First-principles data

Compound, Space group, Theory, Shear modulus (Hill average) [GPa], Young's modulus (Hill average) [GPa], Highest zone-centre vibration of the computed cell [cm⁻¹], Energy of mixing from InSb and GaSb in the F-43m structure [meV/atom], Poisson's ratio (Hill average), Vickers hardness (empirical estimate) [GPa]
ordered In0.75Ga0.25Sb, No. 215, PET-MAD-S 1.6 (machine-learned potential), 21.94, 56.39, 192.5, 14.09, 0.285, 3.313